compound & space group & method & volume [Å³ per atom] \\
\hline
Sr$_2$Cu$_6$P$_3$ & P$\bar{6}$2m & DFT-r2SCAN & 17.7 \\